Computed values

According to transition-state theory on r²SCAN+rVV10, the reaction C3H9OSi* + H* → C3H10OSi at a full inhibitor layer of (diethylamino)trimethylsilane (bound by SiMe3(NEt2) + H* → SiC3H9* + C4H11N; 2.8 per nm²) on a-SiO2 with a surface OH coverage of 4.1 per nm² (cell footprint 1.45 nm²) (remark: this method missed its lab check on layers' densities and losses; a lower path may exist; an unconfirmed saddle; one patch of a glass that a learned potential made; the loss may only thin the layer; the slab has a lower form; with estimated vibrations) has a log10 of the net rate per site in s⁻¹ at 150 °C, ignoring competing reactions of -5.5, a log10 of the net rate per site in s⁻¹ at 250 °C, ignoring competing reactions of -1.4, a log10 of the net rate per site in s⁻¹ at 350 °C, ignoring competing reactions of 1.1 and a log10 of the net rate per site in s⁻¹ at 450 °C, ignoring competing reactions of 2.8.

At the transition-state theory on ωB97M-V//r²SCAN+rVV10 level, the reaction Hhfac → C5HO2F6* + H* (Hhfac = hexafluoroacetylacetone (enol)) on a-Si3N4 with 4.3 NH2/nm² and 4.3 NH/nm² (1.16 nm² slab cell, gas phase at 10 Pa) (remark: r2SCAN+rVV10 missed its lab check on sticking probabilities; its edge-sharing tetrahedra may be unusually reactive; no saddle was found; one patch of a glass that a learned potential made; the product can fall back, so it assumes a further step that takes 1 s; the slab has a lower form) shows a log10 of the net rate per site in s⁻¹ at 150 °C, ignoring competing reactions of 2.5, a log10 of the net rate per site in s⁻¹ at 250 °C, ignoring competing reactions of -0.6, a log10 of the net rate per site in s⁻¹ at 350 °C, ignoring competing reactions of -2.7 and a log10 of the net rate per site in s⁻¹ at 450 °C, ignoring competing reactions of -4.2.

At the transition-state theory on rev-vdW-DF2//r²SCAN+rVV10 level, the reaction OH* + CF3COOH → O2CCF3* + H2O on a-Al2O3 with a surface OH coverage of 7.2 per nm² (1.11 nm² slab cell, gas phase at 10 Pa) (remark: this method missed its lab check on sticking probabilities; no saddle was found; one patch of a glass that a learned potential made; the slab has a lower form; with estimated vibrations) shows a log10 of the net rate per site in s⁻¹ at 150 °C, ignoring competing reactions of 0.5, a log10 of the net rate per site in s⁻¹ at 250 °C, ignoring competing reactions of 0.8, a log10 of the net rate per site in s⁻¹ at 350 °C, ignoring competing reactions of 0.9 and a log10 of the net rate per site in s⁻¹ at 450 °C, ignoring competing reactions of 1.0.

At the transition-state theory on r²SCAN+rVV10 level, the reaction [S]* + Mo(PhEt)2 → [S]Mo(PhEt)* + PhEt (Mo(PhEt)2 = bis(ethylbenzene)molybdenum) at a full inhibitor layer of butanethiol (bound by BuSH → C4H9* + S* + ½ H2; 2.7 per nm²) on clean (110) facet of W (1.48 nm² slab cell, gas phase at 10 Pa) (remark: not checked against measurements; a structure isn't fully relaxed; from a constrained structure, not a true saddle; with estimated vibrations) shows a log10 of the net rate per site in s⁻¹ at 150 °C, ignoring competing reactions of -18.9, a log10 of the net rate per site in s⁻¹ at 250 °C, ignoring competing reactions of -15.8 and a log10 of the net rate per site in s⁻¹ at 350 °C, ignoring competing reactions of -13.7.